Simulation summary

Within PBEsol on rescaled r2SCAN geometries, a pair of hydrogen and oxygen interstitials in Al (space group Fm-3m) (108-site supercell, 2.64 Å apart, sharing 1 host neighbour, H beside 4 Al, O beside 4 Al) (remark: not checked against measurements; takes r2SCAN's k-mesh correction, which is too large for this functional) is found to have a binding energy of the complex (positive if association is favoured) of 0.057 eV.
A pair of carbon and nitrogen interstitials in CuAl2 (space group I4/mcm) (θ phase structure, 96-site supercell, 3.47 Å apart, sharing 1 host neighbour, C beside 5 Al, N beside 4 Al) was studied in RPBE on rescaled r2SCAN geometries (remark: not checked against measurements), where its binding energy of the complex (positive if association is favoured) equals 0.213 eV.
Within HSE06+rVV10 on r2SCAN+rVV10 geometries, single tantalum adatom on suspended monolayer PtSe2 (1T polytype) without defects (remark: the same calculation in r2SCAN+rVV10 missed its lab check; may not be converged) is found to have a binding strength at the deepest site, measured from the isolated atom (positive if bound) of 7.23 eV and an energy at the top of the pass-through barrier, relative to the atom far from the sheet of -5.89 eV.
Within HSE06+rVV10 on r2SCAN+rVV10 geometries, one Ag atom on free-standing pristine monolayer 1H-MoS2, at 2% biaxial tension (remark: the same calculation in r2SCAN+rVV10 missed its lab check) is found to have a binding strength at the deepest site, measured from the isolated atom (positive if bound) of 0.86 eV and an energy at the top of the pass-through barrier, relative to the atom far from the sheet of 3.57 eV.
Within HSE06+rVV10 on r2SCAN+rVV10 geometries, isolated Ir atom on substrate-free 1T-TiS2 single layer with a cross-layer S vacancy pair on nearest-neighbour top and bottom sites (remark: the same calculation in r2SCAN+rVV10 missed its lab check; includes a lasting relaxation of the sheet; the empty opening is metastable) is found to have a binding strength at the deepest site, measured from the isolated atom (positive if bound) of 6.13 eV, an energy at the top of the pass-through barrier, relative to the atom far from the sheet of -4.89 eV, a relative energy of the deepest site (zero: adatom on pristine sheet) of -1.17 eV and a transition-state energy for passing through the sheet, relative to an adatom on the pristine sheet of 0.08 eV.
one Ir atom on free-standing pristine monolayer GaSe was studied in rev-vdW-DF2 on r2SCAN+rVV10 geometries (remark: the same calculation in r2SCAN+rVV10 missed its lab check), where its binding strength at the deepest site, measured from the isolated atom (positive if bound) equals 5.93 eV.
Within RPBE on r2SCAN+rVV10 geometries, one manganese atom on free-standing monolayer 1H-WSe2 with a vacancy of one tungsten and all its six selenium neighbours (remark: the same calculation in r2SCAN+rVV10 missed its lab check; the empty opening is metastable) is found to have a binding strength at the deepest site, measured from the isolated atom (positive if bound) of 4.61 eV and a relative energy of the deepest site (zero: adatom on pristine sheet) of -4.70 eV.
Within HSE06+rVV10 on r2SCAN+rVV10 geometries, Cs single atom on divacancy-defective freestanding h-BN monolayer (remark: the same calculation in r2SCAN+rVV10 missed its lab check) is found to have a binding strength at the deepest site, measured from the isolated atom (positive if bound) of 3.89 eV, an energy at the top of the pass-through barrier, relative to the atom far from the sheet of 1.72 eV, a relative energy of the deepest site (zero: adatom on pristine sheet) of -3.60 eV and a transition-state energy for passing through the sheet, relative to an adatom on the pristine sheet of 2.00 eV.